Computed values

According to VASP (PBEsol, Makov-Payne), Al32Ga16N48:Sn at a strain of −1% has an ε(+/−) depth of 0.0641 eV and a photoionization energy of 1.35 eV.